{"compound": "diamond cubic Si", "space_group": "Fd-3m", "system": "interstitial Hf, net spin 2 μB at charge +2 and 3 μB at charge +1", "method": "DD-r2SCAN", "remark": "the spin is unsure; such values missed their lab check", "0 K emission peak width (FWHM) for capture of a CBM electron by the +2 charge state [eV]": 0.10, "emission linewidth at 0 K for hole capture by the +1 charge state [eV]": 0.11}
{"compound": "hexagonal La2O3", "space_group": "P-3m1", "system": "interstitial O, charge -1, spin 1/2, about C2h symmetry, nucleus: La with 8 O at 2.39 to 2.83 Å, 2.69 Å from the atom with the most spin, mean of 2 alike", "method": "DD-PBE0 on HSE06 geometries", "remark": "this charge is never the stable one; the isotropic part lacks core polarization", "¹³⁹La isotropic hyperfine coupling constant [MHz]": -17.6, "lanthanum-139 axial hyperfine parameter b (with A∥ = a + 2b) [MHz]": 2.76}
{"compound": "single Mo adatom on α-cristobalite SiO2(101) with 4.9 F per nm²", "system": "no reaction with the surface", "method": "r2SCAN+rVV10", "remark": "this method missed its lab check; rests on an intact structure that is metastable against reacting with the surface", "single-atom adsorption strength relative to the gas-phase atom (higher = more strongly bound) [eV]": 0.21}
{"compound": "the reaction CH3CCHC(CH)O* → CH3CCHC(C)O* + H* on Mo(321)", "method": "rev-vdW-DF2", "remark": "this method missed its lab check", "forward activation barrier from the adsorbed reactant [eV]": 0.33}
{"compound": "*CH2OH → *CH2 + *OH on the Si-terminated (10-12) facet of TaSi2", "method": "r2SCAN+rVV10//rev-vdW-DF2", "remark": "not checked against measurements; the surface itself rearranges", "reaction energy E_rxn, non-interacting separate adsorbates [eV]": -1.31}
{"compound": "the gas-phase reaction AlH2(dmap) → AlH(CH3N(CH2)CH2CH(CH3)O) + H2", "system": "dmap: 1-dimethylamino-2-propoxide", "method": "ωB97M-V//PBE0-D3(BJ)", "remark": "this method missed its lab check", "ΔH_298K of reaction [kJ mol⁻¹]": 118.3}
{"compound": "Al solute atom at the Σ3 (111) symmetric tilt grain boundary about [1-10] in fcc Ir", "system": "solute concentration at the boundary of 1 atom/0.77 nm²", "method": "DFT (r2SCAN)", "remark": "only its sign was checked against measurements", "Δ(2γ_int) per solute atom in the Rice-Wang model, solute in the as-cleaved position (negative = embrittling) [eV]": -0.18, "segregation-induced change in ideal work of fracture per unit area, solute staying at its as-cleaved site [J/m²]": -0.04}
{"compound": "amorphous In2O3 (a-In2O3)", "system": "O atom (bonded to 4 In; 3.08 Å from the defect) at interstitial H (charge -1; as H on metal; nearest metals In at 1.8 Å, In at 2.2 Å, In at 2.8 Å, In at 3.4 Å and In at 3.5 Å)", "method": "DFT (r2SCAN)", "remark": "such values missed their lab check; a learned potential made the glass; usually not the lowest form at this charge", "¹⁷O NMR quadrupolar coupling parameter C_Q [MHz]": 1.51, "asymmetry η_Q of the quadrupole coupling tensor": 0.64}
{"compound": "amorphous indium gallium zinc oxide with an atomic ratio of In:Ga:Zn = 5:1:6", "system": "In atom (bonded to 5 O; 3.15 Å from the defect) at interstitial H (charge -1; as a hydroxyl; nearest metals Zn at 2.4 Å, Zn at 2.5 Å, In at 2.6 Å, In at 2.6 Å and In at 3.1 Å)", "method": "DFT (r2SCAN)", "remark": "such values missed their lab check, which had only other elements; a learned potential made the glass; it may ionize in a larger cell; metals trap two of the electrons, and in HSE06 such forms are almost never as stable as charge +1; includes a lasting rearrangement of the glass; the sign means little, as η is near 1", "indium-115 quadrupolar coupling C_Q [MHz]": -130, "asymmetry η_Q of the quadrupole coupling tensor": 0.93}
{"compound": "surface step cyclo[CH(SiI)CHCHCHCH]* → (Cp)* + SiI* on the Si-terminated C54-TiSi2(111) surface", "method": "harmonic transition-state theory on r2SCAN+rVV10//rev-vdW-DF2", "remark": "the same calculation in rev-vdW-DF2 missed its lab check on barriers; the surface itself rearranges", "log10 k_b (s⁻¹ per site, unit coverages) at 300 °C": 6.2}
{"compound": "RuAl", "space_group": "Pm-3m, cubic", "system": "under equibiaxial tensile strain in the (110) plane, relaxed along the normal", "method": "DFT (r2SCAN)", "remark": "run without spin, though a magnetic state lies lower at the highest stress", "ε_zz at ε_xx = ε_yy = 0.8% [%]": -0.6, "ε_zz at ε_xx = ε_yy = 2% [%]": -1.4, "ε_zz at ε_xx = ε_yy = 4% [%]": -2.7, "ε_zz at ε_xx = ε_yy = 6% [%]": -4.2}
{"compound": "rutile GeO2", "system": "Al–H defect pair (Al_Ge–H_i), charge 0, atom: Al with 6 O at 1.82 to 1.99 Å, part of the defect", "method": "DFT (r2SCAN)", "ground-state Bader charge of Al [e]": 2.53}